Compound	Space group	Case	Theory	Result
Zr2InAl	#123	(110) surface plane, 6.5 Å film	DFT-PBEsol	density of states within about 0.2 eV of the Fermi energy 0.985 states/eV per atom
RhPt	#166	(10-11) surface plane, 4.7 Å film	DFT-r2SCAN	density of states within about 0.2 eV of the Fermi energy 1.714 states/eV per atom
Al3P2Sb	#44	-	optB86b-vdW	calculated E_g^dir 0.750 eV
BaScAgS2Se	#63	-	DFT-PBEsol	E_form -1.52 eV per atom